Calculated properties

formula & symmetry & system & theory & result \\
\hline
sodium indium gallium iodide NaIn$_{2}$GaI$_{4}$ & P2/m, #10 & under uniaxial strain of +1.5% in the [001] direction, other dimensions fixed & r2SCAN & lowest ω$_{opt}$(Γ) (< 0 if imaginary) 19.11 cm⁻¹; average electronic part of the relative permittivity 5.848; mean long-wavelength refractive index 2.418 \\
ordered Sn$_{0.25}$Ge$_{0.75}$ & R-3m, #166 & - & MACE-MPA-0 (machine-learned potential) & lowest ω$_{opt}$(Γ) (< 0 if imaginary) 37.55 cm⁻¹ \\
lanthanum zirconium cobalt silicide LaZrCo$_{2}$Si$_{2}$ & P-3m1, #164 & under biaxial strain of -2% in the (0001) plane & PBEsol & lowest ω$_{opt}$(Γ) (< 0 if imaginary) 67.72 cm⁻¹ \\
BiKSSe & R3m, #160 & - & PBEsol & lowest ω$_{opt}$(Γ) (< 0 if imaginary) 72.76 cm⁻¹; average electronic part of the relative permittivity 8.586; mean long-wavelength refractive index 2.930 \\